Computed values

| Formula | Space group | Case | Functional | Remark | Result | experiment |
|---|---|---|---|---|---|---|
| orthorhombic Ag2SO4 | No. 70 | (010) surface plane, 5.7 Å thick layer | DFT-LDA | - | electron affinity 5.1 eV | - |
| 1T-SnSe2 | No. 164 | atomically thin sheet, 3 monolayers | PBE+D3(BJ) | - | electron affinity 5.2 eV | SnSe2 (P-3m1): electron affinity 5.18 eV (n-type) |
| AlGaP2 | No. 115 | (100) surface plane, 17.5 Å thick layer | GGA-PBEsol | doubtful: it includes the strain energy of another functional's geometry | surface energy 0.9 J/m2 | - |
| thortveitite-type Cd2As2O7 | - | (110) surface plane, 10.9 Å thick layer | GGA-PBE | - | theoretical smallest direct gap 2.125 eV | - |